crystal, symmetry, case, method, remark, result
RuSi, Pm-3m, "randomly placed Si vacancies, 11.8 per 100 lattice sites, or 24% of the Si sites", PBEsol, -, typical distance from Si to the nearest Si 2.82 Å; typical distance from Si to the nearest Ru 2.41 Å; typical distance from Ru to the nearest Ru 2.81 Å
a free-standing (001) film of 6 cation layers cut from monoclinic (P21/c) ZrO2, -, with 2 NH3 taken up on each face per 27 Å² cell, LDA on r2SCAN+rVV10 geometries, not checked against measurements, "surface energy (mean of both faces, relative to the crystal and free NH3 at 0 K) 0.0 J/m²; energy relative to the bulk monoclinic (P21/c) phase and free NH3 at 0 K 12.6 meV per cation; energy change from the bare film (per NH3 taken up, negative if favorable) -1.503 eV"
dissociation of adsorbed CHCHCC into CHCCC* and H* on Al-terminated Al3Ta(110), -, -, harmonic transition-state theory on rev-vdW-DF2, this method missed its lab check on barriers; the surface itself rearranges, "log10 of the forward rate constant in s⁻¹ (200 °C) -7.2; log10 of the forward rate constant in s⁻¹ (300 °C) -3.7; log10 of the forward rate constant in s⁻¹ (400 °C) -1.2; log10 of the backward rate constant in s⁻¹ (300 °C, per site at unit coverages) 6.9"
OsAl, "Pm-3m, cubic", Al excess of 0.2 at.%, RPBE + transition-state theory with r2SCAN vibrations, the same calculation in r2SCAN missed its lab check on diffusion in compounds; uses lower magnetic states in which it wasn't relaxed; a lower path may exist, Arrhenius activation energy at 300 °C of the net-transport (not tracer) diffusivity of Al 3.31 eV; log10 of the net-transport (not tracer) diffusivity of Al in cm²/s at 100 °C -48.8; log10 of the net-transport (not tracer) diffusivity of Al in cm²/s at 300 °C -33.2; log10 of the net-transport (not tracer) diffusivity of Al in cm²/s at 400 °C -28.9
gaseous Ga(SH), -, name: (sulfanyl)gallium, ωB97M-V//ωB97X-D3(BJ), -, change in the cation's energy on relaxing from the neutral's geometry 0.00 eV; change in the anion's energy on relaxing from the neutral's geometry -0.09 eV
amorphous In-Ga-Zn-O (In:Ga:Zn = 4:2:3), -, "O atom (bonded to 3 In and 1 Zn at 2.02 to 2.20 Å), defect-free, melt-quenched sample 1", r2SCAN with semicore states, "such values missed their lab check; a learned potential made the glass; the sign means little, as η is near 1", quadrupole coupling C_Q of ¹⁷O 2.87 MHz
breaking of the Si-O bond in Si(OH)3-OH with H2PO4⁻ as the aqueous etching species, -, "3 added explicit waters, c(etchant) = 1 mol/L, along the associative path", ωB97M-V/C-PCM//B3LYP-D4, this method missed its lab check, "Gibbs energy of the reactant complex relative to the separated reactants (25 °C) 4.4 kJ/mol; Gibbs energy of the first transition state relative to the separated reactants (Si-O forms and H transfer, 25 °C) 56.2 kJ/mol; Gibbs energy of the intermediate relative to the separated reactants (adduct, 25 °C) 43.4 kJ/mol; Gibbs energy of the second transition state relative to the separated reactants (Si-O breaks, 25 °C) 48.2 kJ/mol; Gibbs energy of the product complex relative to the separated reactants (25 °C) -5.6 kJ/mol"
borophosphosilicate glass with three B and two P to 14 Si (modelled as Si28B6P4O75), -, "reaction P-O + H2 → P-H + H-O of one molecule with one P-O bond, at one 1.58 Å bond picked for a low transition state, with the attacked P bonded to 4 O, and the leaving O to 1 P and 1 Si at an angle of 122° to the bond", transition-state theory on r2SCAN+rVV10, not checked against measurements; the glass is a bond-switching model; the highest of 3 saddles; the H passes by way of another atom; a higher saddle may lie on the way; no tunnelling or back reaction, "log10 of the prefactor in s⁻¹ (including the zero-point term, 900 °C) 10.4"
"Mo(110), with half a layer of O in threefold hollows (2×1)", -, "O atom (in C8H8O2Ru; bonded to C, and to 2 Mo of the surface) of reacted tricarbonyl(1,3-cyclohexadiene)ruthenium (split into C8H8O2Ru (on Mo and O) and CO (on Mo)), coverage 0.89 per nm²", PBEsol ΔSCF on r2SCAN+rVV10 geometries, "its lab check passed, but had no case like this; other products may be lower", "core-level O 1s binding energy (from the Fermi level, calibrated to one measured line) 531.86 eV"
"H-covered Si0.5Ge0.5(100) surface (2×1, 1 H on each dimer atom)", -, "etch step (*Ge)2(*SiH)GeH + OH(g) → (*Ge)2(*SiH)Ge• + H2O(g) (OH• taking H), 1.22 nm² surface cell", r2SCAN+rVV10, not checked against measurements; one random arrangement of the alloy, "reaction energy (from the separated reactants to the separated products) -2.07 eV; reaction energy (from the separated reactants to the adsorbed products, before desorption) -2.33 eV; desorption energy of the gaseous product 0.26 eV"
an extra Co atom in amorphous SiO2, -, "charge -1, Fermi level at mid-gap, mean over cells' lowest sites", DD-PBE0 on r2SCAN geometries, not checked against measurements; a learned potential made the glass, solution energy (against a free Co atom) 2.53 eV
"GaN(0001), with OH on three in four of the top Ga atoms and H2O on the rest", -, "C atom (in C3H9Si; bonded to 3 H and Si; one of 3 alike) of the adsorbed product of the step O-H* + SiMe3(NMe2) → O-SiMe3* + HNMe2, coverage 0.95 per nm²", PBEsol ΔSCF on r2SCAN+rVV10 geometries, "its lab check passed, but had no case like this; the slab has an unscreened polarization field; the surface is metastable, as it has a lower form; the slab's own field lowers the top's lines by roughly 0.2 eV against the substrate's; the product may have lower forms", "core-level C 1s binding energy (from the vacuum level of the adsorbate-free surface, calibrated to one measured line) 288.80 eV"
V(110)/wz-AlN(0001)/V(110) heterostructure under short-circuit conditions, -, "8-cation-layer monodomain film, abrupt interfaces, body-centered cubic vanadium strained to match", r2SCAN+rVV10, this method missed its lab check; includes any change in the interface's bonding, "change in the electron barrier on polarization switching (pointing away from the electrode minus toward it) -1.14 eV; change in the electron barrier on polarization switching (pointing away from the electrode minus toward it, scaled to a thick film) -1.09 eV; effective screening length -0.036 Å"
gaseous BBr3(OMe2), -, name: tribromo(dimethyl ether)boron, ωB97X-D3(BJ), -, Hirshfeld charge on the B atom 0.06 e; least positive Hirshfeld charge on one Br atom -0.15 e; most positive Hirshfeld charge on one Br atom -0.13 e; Hirshfeld charge on the dimethyl ether ligand 0.36 e
"Si(100)-(2×1) slab fully H-capped at the dimers, one H per dimer atom", -, "etch step (*Si)2Si(OH)2 + OH(g) → (*Si)Si(OH)3 + *Si• (OH• breaking the Si-Si back bond; once the site has reacted with 1 H2O), 1.18 nm² surface cell", r2SCAN+rVV10, -, length of the new Si-O bond in the product 1.62 Å
non-crystalline InGaZnO4 formed by cooling at 270 kelvin per picosecond, -, "Ga atom (bonded to 4 O; 3.08 Å from the defect) at interstitial H (charge +1; as a hydroxyl; nearest metals Zn at 2.3 Å, In at 2.5 Å, Zn at 2.8 Å, In at 2.9 Å and Zn at 3.1 Å)", LAK on r2SCAN geometries, such values missed their lab check; a learned potential made the glass, quadrupole coupling C_Q of ⁷¹Ga 13.8 MHz
orthorhombic (Pca2_1) Hf0.5Zr0.5O2(001) ferroelectric capacitor with Ti-terminated TiN(111) electrodes at zero bias, -, "8 cation planes thick, ordered alloy, rock-salt TiN strained to fit the film, abrupt single-domain model, polarization counted from cubic fluorite, with 1 O added for each outermost cation at its top interface, at the top electrode", LDA on r2SCAN+rVV10 geometries, "the same calculation in r2SCAN+rVV10 missed its lab check; a band edge is near the Fermi level in r2SCAN+rVV10, so carriers may spill into the film; includes any change in the interface's bonding", change in the electron barrier on polarization switching (pointing away from the electrode minus toward it) 1.00 eV
a free-standing (100) film of 3 cation layers cut from brookite (Pbca) TiO2, -, "indexed on a 9.2 × 5.4 × 5.1 Å cell, bare", PBEsol on r2SCAN+rVV10 geometries, not checked against measurements, surface energy (mean of both faces) 1.0 J/m²; magnitude of the difference between its faces' vacuum levels 0.17 eV
single N atom adsorbed on graphene, -, -, r2SCAN+rVV10, -, distance to the nearest C atom (at its lowest site) 1.46 Å; height above the clean surface's outermost atom (at its lowest site) 1.68 Å; Bader charge (at its lowest site) -0.56 e; magnitude of its Hirshfeld spin moment (at its lowest site) 0.76 μB
amorphous In-Ga-Zn-O (In:Ga:Zn = 1:1:2), -, "O atom (bonded to 2 In, 1 Ga and 1 Zn; 2.58 Å from the defect) at an O vacancy (charge 0; the missing O was bonded to 1 In, 1 Ga and 2 Zn; nearest metals Zn at 1.6 Å, In at 1.9 Å, Zn at 2.3 Å, Ga at 2.5 Å and Zn at 3.2 Å)", r2SCAN, such values missed their lab check; a learned potential made the glass; it may ionize in a larger cell; includes a lasting rearrangement of the glass, quadrupole coupling C_Q of ¹⁷O -3.20 MHz; field-gradient asymmetry η 0.59
InCl3⁻ + H2O dissociation channel of gas-phase InCl3(OH2)⁻ (a loose complex of fragments), -, -, ωB97M-V//ωB97X-D3(BJ), not checked against measurements, dissociation energy at 0 K 0.38 eV
Si-terminated NbSi2(10-12) with an adlayer of NO, -, surface cell area 1.53 nm², optB88-vdW//rev-vdW-DF2, not checked against measurements; the surface itself rearranges; at best metastable in rev-vdW-DF2, mean adsorption energy per adsorbate (negative if bound) (0.7 per nm²) -2.86 eV; mean adsorption energy per adsorbate (negative if bound) (2.6 per nm²) -2.69 eV; mean adsorption energy per adsorbate (negative if bound) (7.2 per nm²) -2.47 eV; mean adsorption energy per adsorbate (negative if bound) (7.8 per nm²) -2.36 eV; mean adsorption energy per adsorbate (negative if bound) (9.8 per nm²) -2.19 eV; mean adsorption energy per adsorbate (negative if bound) (10.4 per nm²) -2.02 eV
polar orthorhombic (Pca21) ZrO2 with Zn on 3.12% of the cation sites and compensating vacancies on 1.56% of the O sites, -, "stress-free, one quasi-random Zr31ZnO63 cell, uniform polarization reversal with the polar and spacer layers swapping roles", LDA, the same calculation in r2SCAN+rVV10 missed its lab check; real films switch at far lower fields, intrinsic coercive field from the path's steepest slope (forward) 8.5 MV/cm; intrinsic coercive field from the path's steepest slope (backward) 7.0 MV/cm
Cu, "Fm-3m, cubic", "Al-S complex formed by replacing two Cu atoms with one Al and one S, 108-site supercell, pair separation 4.42 Å, lattice-site separation 4.37 Å, 2 common host neighbors", r2SCAN, -, change in the relaxation volume on pairing -0.1 Å³; largest displacement of a host atom 0.04 Å; Bader charge of Al 1.76 e; shortest Al-Cu distance 2.53 Å; displacement of Al off the lattice site 0.02 Å; Bader charge of S -0.75 e